- Hf₂ZrN₂ (space group C2/m, #12): DFT (PBEsol) mean density of states in a window of roughly ±0.4 eV centred on E_F 0.452 states/eV per atom
- Ca₂Co₂AgAuGe₄ (space group C222, #21): MS1 (remark: not the ground state) mean density of states in a window of roughly ±0.4 eV centred on E_F 0.381 states/eV per atom, spin polarization near the Fermi level -1.44 %, largest local magnetic moment (spin contribution) 1.633 μB